B2 NiAl (space group Pm-3m), neutral H interstitial, 32-atom cell | DFT (PBEsol) | DOS near E$_F$ (about ±0.4 eV) 0.386 states/eV per atom
alpha-MnAs (space group P6$_3$/mmc, #194) | DFT (PBEsol) | DOS near E$_F$ (about ±0.4 eV) 0.733 states/eV per atom | spin polarisation near the Fermi level -18.28 % | max. atomic spin moment m$_s$ 2.821 μB; vs observed: ordered moment 2.7 μB (NiAs type, powder, for Mn, 293 K, magnetic form factor extrapolated to zero scattering vector, neutron diffraction)
Nb2W2Mo (space group I4/mmm) | DFT (LDA) | DOS near E$_F$ (about ±0.4 eV) 0.515 states/eV per atom
bcc Fe, Mo$_\text{Fe}$, substitution level 1/32 | DFT (r2SCAN) (remark: doubtful) | DOS near E$_F$ (about ±0.4 eV) 0.731 states/eV per atom | spin polarisation near the Fermi level -46.51 % | net spin magnetic moment per cell 77.97 μB | max. atomic spin moment m$_s$ 2.696 μB
tetragonal SnO, Va$_\text{O}^{×}$, 32-atom supercell at -0.75% (001) epitaxial strain | rVV10 | DOS near E$_F$ (about ±0.4 eV) 0.057 states/eV per atom
WMoN$_2$ (space group Pmc2$_1$, #26), Ta$_\text{W}$, 25% Ta doping | DFT (r2SCAN) | DOS near E$_F$ (about ±0.4 eV) 0.383 states/eV per atom
WMo$_2$C$_3$ (space group P$\bar{6}$m2, #187), N$_\text{i}^{×}$, simulation box of 24 atoms | DFT (r2SCAN) | DOS near E$_F$ (about ±0.4 eV) 0.172 states/eV per atom
Sn$_2$Si$_4$C$_3$Ge$_3$ (space group Pmm2, #25), C$_\text{i}^{×}$, simulation box of 24 atoms | DFT (PBE) | DOS near E$_F$ (about ±0.4 eV) 0.062 states/eV per atom
Ta$_3$CN$_2$ (space group Pmm2, #25), C$_\text{N}^{×}$ (site 3 of 3), simulation box of 24 atoms | DFT (r2SCAN) | DOS near E$_F$ (about ±0.4 eV) 0.254 states/eV per atom
InGaAsSb (space group R3m, #160), Ge$_\text{Sb}$, substitution level 1/7 | DFT (r2SCAN) | DOS near E$_F$ (about ±0.4 eV) 0.131 states/eV per atom
CuAu-type NaBi, Va$_\text{Na}^{×}$, simulation box of 32 atoms | DFT (LDA) | DOS near E$_F$ (about ±0.4 eV) 0.428 states/eV per atom
Ba2BiSbS6 (space group C2/m) | DFT (PBE) | DOS near E$_F$ (about ±0.4 eV) 0.251 states/eV per atom
SnMoSSe$_3$ (space group Cm, #8) | DFT (LDA) | DOS near E$_F$ (about ±0.4 eV) 0.432 states/eV per atom
ZrCl3 (space group P63/mcm), neutral Cl interstitial, 24-atom cell | rev-vdW-DF2 (remark: doubtful) | DOS near E$_F$ (about ±0.4 eV) 0.139 states/eV per atom
Ta$_3$CrTe$_3$Se$_5$, atomically thin sheet | DFT (PBE) | DOS near E$_F$ (about ±0.4 eV) 0.354 states/eV per atom | spin polarisation near the Fermi level 14.01 % | max. atomic spin moment m$_s$ 2.227 μB
CaCuP (space group P6$_3$/mmc, #194), S$_\text{P}$, substitution level 1/8 | DFT (LDA) | DOS near E$_F$ (about ±0.4 eV) 0.309 states/eV per atom
Au$_4$Pb$_2$AsP$_2$Sb (space group Cm, #8) | DFT (PBEsol) | DOS near E$_F$ (about ±0.4 eV) 0.350 states/eV per atom
Ga$_7$AsSb$_6$ (space group R3m, #160), Se$_\text{Sb}$ (site 2 of 6), 5.56% Se doping | r2SCAN+rVV10 | DOS near E$_F$ (about ±0.4 eV) 0.085 states/eV per atom
Nb3MoN4 (space group Pmm2) | DFT (PBE) | DOS near E$_F$ (about ±0.4 eV) 0.247 states/eV per atom
NbWS$_2$Se$_2$ (space group P$\bar{6}$m2, #187), S$_\text{Se}^{×}$, simulation box of 24 atoms | DFT (PBE) | DOS near E$_F$ (about ±0.4 eV) 0.385 states/eV per atom
Sn$_3$S$_2$Te$_4$, atomically thin sheet | SCAN | DOS near E$_F$ (about ±0.4 eV) 0.355 states/eV per atom
CuZn2GaSe4 (space group R3m), under +1% of biaxial strain in the (0001) plane (on the ordered crystal's own axes) | DFT (PBEsol) | DOS near E$_F$ (about ±0.4 eV) 0.214 states/eV per atom
Ta$_3$MoS$_8$, atomically thin sheet | DFT (PBEsol) | DOS near E$_F$ (about ±0.4 eV) 0.517 states/eV per atom | highest Γ-point phonon frequency of the simulation cell 393.4 cm⁻¹
MoAs$_2$ (space group C2/m, #12) | optB88-vdW | DOS near E$_F$ (about ±0.4 eV) 0.392 states/eV per atom